First-principles data

| Crystal | Theory | Remark | Effective work function [eV] | Work function of the parted electrode [eV] | Unrelaxed work of separation [J/m²] |
|---|---|---|---|---|---|
| interface between Rh3Mo and SiO2 | r2SCAN | a learned potential made the glass | 4.504 | 4.595 | 0.713 |